Computed values

Crystal & Symmetry & System & Method & Remark & Result \\
\hline
α-magnesium & - & structure optimized with r2SCAN & HSE & - & ballistic-limit conductance per cross-sectional area, current crossing the (0001) plane 0.738 ×10¹⁵ S/m²; ballistic-limit conductance per cross-sectional area, current crossing the (10-10) plane 0.700 ×10¹⁵ S/m²; ballistic-limit conductance per cross-sectional area, current crossing the (11-20) plane 0.709 ×10¹⁵ S/m²; ballistic-limit conductance per cross-sectional area, current crossing the (10-11) plane 0.725 ×10¹⁵ S/m² \\
tetragonal molybdenum monoboride & - & structure optimized with r2SCAN & GGA-PBEsol & - & ballistic-limit conductance per cross-sectional area, current crossing the (001) plane 0.592 ×10¹⁵ S/m²; ballistic-limit conductance per cross-sectional area, current crossing the (100) plane 0.782 ×10¹⁵ S/m²; ballistic-limit conductance per cross-sectional area, current crossing the (110) plane 0.761 ×10¹⁵ S/m²; ballistic-limit conductance per cross-sectional area, current crossing the (101) plane 0.778 ×10¹⁵ S/m²; ballistic-limit conductance per cross-sectional area, current crossing the (111) plane 0.759 ×10¹⁵ S/m² \\
barium & Fm-3m & structure optimized with r2SCAN & r²SCAN & the lattice has imaginary phonons at 295 K in one or more functionals & ballistic-limit conductance per cross-sectional area, current crossing the (001) plane 0.198 ×10¹⁵ S/m²; ballistic-limit conductance per cross-sectional area, current crossing the (110) plane 0.199 ×10¹⁵ S/m²; ballistic-limit conductance per cross-sectional area, current crossing the (111) plane 0.188 ×10¹⁵ S/m² \\
CrB-type niobium monoboride & Cmcm & - & r²SCAN (VASP) & not checked against measurements & ballistic-limit conductance per cross-sectional area, current crossing the (001) plane 0.573 ×10¹⁵ S/m²; ballistic-limit conductance per cross-sectional area, current crossing the (100) plane 0.450 ×10¹⁵ S/m²; ballistic-limit conductance per cross-sectional area, current crossing the (010) plane 0.562 ×10¹⁵ S/m²; ballistic-limit conductance per cross-sectional area, current crossing the (110) plane 0.465 ×10¹⁵ S/m²; ballistic-limit conductance per cross-sectional area, current crossing the (101) plane 0.489 ×10¹⁵ S/m²; ballistic-limit conductance per cross-sectional area, current crossing the (011) plane 0.568 ×10¹⁵ S/m² \\
Cu4 Mg1 Y1 & F-43m & structure optimized with r2SCAN & HSE & - & ballistic-limit conductance per cross-sectional area, current crossing the (001) plane 0.535 ×10¹⁵ S/m²; ballistic-limit conductance per cross-sectional area, current crossing the (110) plane 0.592 ×10¹⁵ S/m²; ballistic-limit conductance per cross-sectional area, current crossing the (111) plane 0.600 ×10¹⁵ S/m² \\
Be2 Ca1 Ge2 & P4/nmm & structure optimized with r2SCAN & r²SCAN+SOC & - & ballistic-limit conductance per cross-sectional area, current crossing the (001) plane 0.106 ×10¹⁵ S/m²; ballistic-limit conductance per cross-sectional area, current crossing the (100) plane 0.461 ×10¹⁵ S/m²; ballistic-limit conductance per cross-sectional area, current crossing the (110) plane 0.410 ×10¹⁵ S/m²; ballistic-limit conductance per cross-sectional area, current crossing the (101) plane 0.428 ×10¹⁵ S/m²; ballistic-limit conductance per cross-sectional area, current crossing the (111) plane 0.396 ×10¹⁵ S/m² \\
B1 Re3 & Cmcm & r²SCAN geometry, a < c < b setting & HSE & - & ballistic-limit conductance per cross-sectional area, current crossing the (111) plane 0.900 ×10¹⁵ S/m² \\
Li1 Ni2 Si1 & Fm-3m & - & LAK & not checked against measurements & ballistic-limit conductance per cross-sectional area, current crossing the (001) plane 1.13 ×10¹⁵ S/m²; ballistic-limit conductance per cross-sectional area, current crossing the (110) plane 1.18 ×10¹⁵ S/m²; ballistic-limit conductance per cross-sectional area, current crossing the (111) plane 1.22 ×10¹⁵ S/m²; direction-averaged specific Sharvin conductance 1.18 ×10¹⁵ S/m² \\
Cd1 P1 Pd5 & P4/mmm & structure optimized with r2SCAN & LAK & - & ballistic-limit conductance per cross-sectional area, current crossing the (001) plane 0.500 ×10¹⁵ S/m²; ballistic-limit conductance per cross-sectional area, current crossing the (100) plane 0.410 ×10¹⁵ S/m²; ballistic-limit conductance per cross-sectional area, current crossing the (110) plane 0.447 ×10¹⁵ S/m²; ballistic-limit conductance per cross-sectional area, current crossing the (101) plane 0.464 ×10¹⁵ S/m²; ballistic-limit conductance per cross-sectional area, current crossing the (111) plane 0.468 ×10¹⁵ S/m² \\
Heusler Ni2ScAl & - & - & r²SCAN+SOC & not checked against measurements & ballistic-limit conductance per cross-sectional area, current crossing the (001) plane 0.701 ×10¹⁵ S/m²; ballistic-limit conductance per cross-sectional area, current crossing the (110) plane 0.833 ×10¹⁵ S/m²; ballistic-limit conductance per cross-sectional area, current crossing the (111) plane 0.918 ×10¹⁵ S/m²; direction-averaged specific Sharvin conductance 0.830 ×10¹⁵ S/m² \\
Ca5 Ge3 & I4/mcm & structure optimized with r2SCAN & HSE & the structure isn't fully relaxed; its Fermi surface is small, so slight doping could change this greatly & ballistic-limit conductance per cross-sectional area, current crossing the (001) plane 0.0374 ×10¹⁵ S/m²; ballistic-limit conductance per cross-sectional area, current crossing the (100) plane 0.0306 ×10¹⁵ S/m²; ballistic-limit conductance per cross-sectional area, current crossing the (110) plane 0.0312 ×10¹⁵ S/m²; ballistic-limit conductance per cross-sectional area, current crossing the (101) plane 0.0323 ×10¹⁵ S/m²; ballistic-limit conductance per cross-sectional area, current crossing the (111) plane 0.0319 ×10¹⁵ S/m² \\
Au7 Ge2 K4 & R-3m & structure optimized with r2SCAN & r²SCAN & - & ballistic-limit conductance per cross-sectional area, current crossing the (0001) plane 0.228 ×10¹⁵ S/m²; ballistic-limit conductance per cross-sectional area, current crossing the (10-10) plane 0.154 ×10¹⁵ S/m²; ballistic-limit conductance per cross-sectional area, current crossing the (11-20) plane 0.151 ×10¹⁵ S/m²; ballistic-limit conductance per cross-sectional area, current crossing the (10-11) plane 0.158 ×10¹⁵ S/m² \\
LaAu & Cmcm & r2SCAN structure, axes a < c < b & r²SCAN+SOC & - & ballistic-limit conductance per cross-sectional area, current crossing the (111) plane 0.439 ×10¹⁵ S/m² \\
Hg1 P1 Pt5 & P4/mmm & structure optimized with r2SCAN & r²SCAN & - & ballistic-limit conductance per cross-sectional area, current crossing the (001) plane 0.438 ×10¹⁵ S/m²; ballistic-limit conductance per cross-sectional area, current crossing the (100) plane 0.486 ×10¹⁵ S/m²; ballistic-limit conductance per cross-sectional area, current crossing the (110) plane 0.480 ×10¹⁵ S/m²; ballistic-limit conductance per cross-sectional area, current crossing the (101) plane 0.487 ×10¹⁵ S/m²; ballistic-limit conductance per cross-sectional area, current crossing the (111) plane 0.488 ×10¹⁵ S/m² \\
HfI3 & P63/mcm & r2SCAN structure & r²SCAN+SOC & without dispersion, so weakly bound layers or chains may lie too far apart & ballistic-limit conductance per cross-sectional area, current crossing the (0001) plane 0.176 ×10¹⁵ S/m²; ballistic-limit conductance per cross-sectional area, current crossing the (10-10) plane 0.0382 ×10¹⁵ S/m²; ballistic-limit conductance per cross-sectional area, current crossing the (11-20) plane 0.0378 ×10¹⁵ S/m²; ballistic-limit conductance per cross-sectional area, current crossing the (10-11) plane 0.136 ×10¹⁵ S/m² \\
Ca1 In4 Ir1 & Pmma & r2SCAN-optimized geometry with lattice parameters b < c < a & GGA-PBEsol & - & ballistic-limit conductance per cross-sectional area, current crossing the (111) plane 0.286 ×10¹⁵ S/m² \\
La7 Pt3 & P63mc & structure optimized with r2SCAN & GGA-PBEsol & - & ballistic-limit conductance per cross-sectional area, current crossing the (0001) plane 0.264 ×10¹⁵ S/m²; ballistic-limit conductance per cross-sectional area, current crossing the (10-10) plane 0.197 ×10¹⁵ S/m²; ballistic-limit conductance per cross-sectional area, current crossing the (11-20) plane 0.199 ×10¹⁵ S/m²; ballistic-limit conductance per cross-sectional area, current crossing the (10-11) plane 0.244 ×10¹⁵ S/m² \\
Nb1 Rh1 Si1 & Pnma & r²SCAN geometry, b < a < c setting & r²SCAN & - & ballistic-limit conductance per cross-sectional area, current crossing the (001) plane 0.140 ×10¹⁵ S/m²; ballistic-limit conductance per cross-sectional area, current crossing the (100) plane 0.143 ×10¹⁵ S/m²; ballistic-limit conductance per cross-sectional area, current crossing the (010) plane 0.168 ×10¹⁵ S/m²; ballistic-limit conductance per cross-sectional area, current crossing the (110) plane 0.159 ×10¹⁵ S/m²; ballistic-limit conductance per cross-sectional area, current crossing the (101) plane 0.138 ×10¹⁵ S/m²; ballistic-limit conductance per cross-sectional area, current crossing the (011) plane 0.165 ×10¹⁵ S/m² \\
B2 Ge1 Ir5 Mg2 & P4/mbm & structure optimized with r2SCAN & r²SCAN & - & ballistic-limit conductance per cross-sectional area, current crossing the (001) plane 0.365 ×10¹⁵ S/m²; ballistic-limit conductance per cross-sectional area, current crossing the (100) plane 0.215 ×10¹⁵ S/m²; ballistic-limit conductance per cross-sectional area, current crossing the (110) plane 0.204 ×10¹⁵ S/m²; ballistic-limit conductance per cross-sectional area, current crossing the (101) plane 0.355 ×10¹⁵ S/m²; ballistic-limit conductance per cross-sectional area, current crossing the (111) plane 0.347 ×10¹⁵ S/m² \\
BaMg2Ge2 & I4/mmm & r2SCAN structure & HSE & - & ballistic-limit conductance per cross-sectional area, current crossing the (001) plane 0.101 ×10¹⁵ S/m²; ballistic-limit conductance per cross-sectional area, current crossing the (100) plane 0.103 ×10¹⁵ S/m²; ballistic-limit conductance per cross-sectional area, current crossing the (110) plane 0.109 ×10¹⁵ S/m²; ballistic-limit conductance per cross-sectional area, current crossing the (101) plane 0.105 ×10¹⁵ S/m²; ballistic-limit conductance per cross-sectional area, current crossing the (111) plane 0.109 ×10¹⁵ S/m² \\
Pt2 Sn3 & P63/mmc & structure optimized with r2SCAN & LAK & - & ballistic-limit conductance per cross-sectional area, current crossing the (0001) plane 0.373 ×10¹⁵ S/m²; ballistic-limit conductance per cross-sectional area, current crossing the (10-10) plane 0.558 ×10¹⁵ S/m²; ballistic-limit conductance per cross-sectional area, current crossing the (11-20) plane 0.569 ×10¹⁵ S/m²; ballistic-limit conductance per cross-sectional area, current crossing the (10-11) plane 0.544 ×10¹⁵ S/m² \\
As1 Pt5 Zn1 & P4/mmm & structure optimized with r2SCAN & r²SCAN+SOC & - & ballistic-limit conductance per cross-sectional area, current crossing the (001) plane 0.410 ×10¹⁵ S/m²; ballistic-limit conductance per cross-sectional area, current crossing the (100) plane 0.443 ×10¹⁵ S/m²; ballistic-limit conductance per cross-sectional area, current crossing the (110) plane 0.456 ×10¹⁵ S/m²; ballistic-limit conductance per cross-sectional area, current crossing the (101) plane 0.450 ×10¹⁵ S/m²; ballistic-limit conductance per cross-sectional area, current crossing the (111) plane 0.458 ×10¹⁵ S/m² \\
Co1 Ge3 La1 & I4mm & structure optimized with r2SCAN & r²SCAN+SOC & - & ballistic-limit conductance per cross-sectional area, current crossing the (001) plane 0.374 ×10¹⁵ S/m²; ballistic-limit conductance per cross-sectional area, current crossing the (100) plane 0.331 ×10¹⁵ S/m²; ballistic-limit conductance per cross-sectional area, current crossing the (110) plane 0.328 ×10¹⁵ S/m²; ballistic-limit conductance per cross-sectional area, current crossing the (101) plane 0.353 ×10¹⁵ S/m²; ballistic-limit conductance per cross-sectional area, current crossing the (111) plane 0.340 ×10¹⁵ S/m² \\
BaRhIn2 & Cmcm & r2SCAN structure, axes a < c < b & GGA-PBEsol & - & ballistic-limit conductance per cross-sectional area, current crossing the (001) plane 0.386 ×10¹⁵ S/m²; ballistic-limit conductance per cross-sectional area, current crossing the (100) plane 0.448 ×10¹⁵ S/m²; ballistic-limit conductance per cross-sectional area, current crossing the (010) plane 0.285 ×10¹⁵ S/m²; ballistic-limit conductance per cross-sectional area, current crossing the (110) plane 0.434 ×10¹⁵ S/m²; ballistic-limit conductance per cross-sectional area, current crossing the (101) plane 0.428 ×10¹⁵ S/m²; ballistic-limit conductance per cross-sectional area, current crossing the (011) plane 0.379 ×10¹⁵ S/m² \\
Ca1 P2 Pd2 & I4/mmm & - & GGA-PBEsol & not checked against measurements & ballistic-limit conductance per cross-sectional area, current crossing the (001) plane 0.676 ×10¹⁵ S/m²; ballistic-limit conductance per cross-sectional area, current crossing the (100) plane 0.501 ×10¹⁵ S/m²; ballistic-limit conductance per cross-sectional area, current crossing the (110) plane 0.516 ×10¹⁵ S/m²; ballistic-limit conductance per cross-sectional area, current crossing the (101) plane 0.546 ×10¹⁵ S/m²; ballistic-limit conductance per cross-sectional area, current crossing the (111) plane 0.529 ×10¹⁵ S/m²; direction-averaged specific Sharvin conductance 0.580 ×10¹⁵ S/m² \\
Ir2 Si1 & Pnma & r²SCAN geometry, b < a < c setting & r²SCAN & - & ballistic-limit conductance per cross-sectional area, current crossing the (111) plane 0.443 ×10¹⁵ S/m² \\
Ga6 La1 & P4/nbm & structure optimized with r2SCAN & HSE & - & ballistic-limit conductance per cross-sectional area, current crossing the (001) plane 0.149 ×10¹⁵ S/m²; ballistic-limit conductance per cross-sectional area, current crossing the (100) plane 0.262 ×10¹⁵ S/m²; ballistic-limit conductance per cross-sectional area, current crossing the (110) plane 0.295 ×10¹⁵ S/m²; ballistic-limit conductance per cross-sectional area, current crossing the (101) plane 0.232 ×10¹⁵ S/m²; ballistic-limit conductance per cross-sectional area, current crossing the (111) plane 0.267 ×10¹⁵ S/m² \\
Au1 La2 & Pnma & r²SCAN geometry, b < a < c setting & r²SCAN+SOC & - & ballistic-limit conductance per cross-sectional area, current crossing the (001) plane 0.204 ×10¹⁵ S/m²; ballistic-limit conductance per cross-sectional area, current crossing the (100) plane 0.342 ×10¹⁵ S/m²; ballistic-limit conductance per cross-sectional area, current crossing the (010) plane 0.382 ×10¹⁵ S/m²; ballistic-limit conductance per cross-sectional area, current crossing the (110) plane 0.395 ×10¹⁵ S/m²; ballistic-limit conductance per cross-sectional area, current crossing the (101) plane 0.303 ×10¹⁵ S/m²; ballistic-limit conductance per cross-sectional area, current crossing the (011) plane 0.360 ×10¹⁵ S/m² \\
shandite Ni3Sn2S2 & - & structure optimized with r2SCAN & r²SCAN+SOC & - & ballistic-limit conductance per cross-sectional area, current crossing the (0001) plane 0.296 ×10¹⁵ S/m²; ballistic-limit conductance per cross-sectional area, current crossing the (10-10) plane 0.427 ×10¹⁵ S/m²; ballistic-limit conductance per cross-sectional area, current crossing the (11-20) plane 0.423 ×10¹⁵ S/m²; ballistic-limit conductance per cross-sectional area, current crossing the (10-11) plane 0.411 ×10¹⁵ S/m² \\
Hf1 Os2 & P63/mmc & structure optimized with r2SCAN & r²SCAN & - & ballistic-limit conductance per cross-sectional area, current crossing the (0001) plane 0.580 ×10¹⁵ S/m²; ballistic-limit conductance per cross-sectional area, current crossing the (10-10) plane 0.389 ×10¹⁵ S/m²; ballistic-limit conductance per cross-sectional area, current crossing the (11-20) plane 0.393 ×10¹⁵ S/m²; ballistic-limit conductance per cross-sectional area, current crossing the (10-11) plane 0.453 ×10¹⁵ S/m² \\
Ge2 Ni3 Sr1 & P63/mmc & - & LAK & not checked against measurements & ballistic-limit conductance per cross-sectional area, current crossing the (0001) plane 0.136 ×10¹⁵ S/m²; ballistic-limit conductance per cross-sectional area, current crossing the (10-10) plane 0.719 ×10¹⁵ S/m²; ballistic-limit conductance per cross-sectional area, current crossing the (11-20) plane 0.700 ×10¹⁵ S/m²; ballistic-limit conductance per cross-sectional area, current crossing the (10-11) plane 0.699 ×10¹⁵ S/m²; direction-averaged specific Sharvin conductance 0.568 ×10¹⁵ S/m² \\
Be12 Ta1 & I4/mmm & structure optimized with r2SCAN & r²SCAN & - & ballistic-limit conductance per cross-sectional area, current crossing the (001) plane 0.600 ×10¹⁵ S/m²; ballistic-limit conductance per cross-sectional area, current crossing the (100) plane 0.403 ×10¹⁵ S/m²; ballistic-limit conductance per cross-sectional area, current crossing the (110) plane 0.423 ×10¹⁵ S/m²; ballistic-limit conductance per cross-sectional area, current crossing the (101) plane 0.557 ×10¹⁵ S/m²; ballistic-limit conductance per cross-sectional area, current crossing the (111) plane 0.530 ×10¹⁵ S/m² \\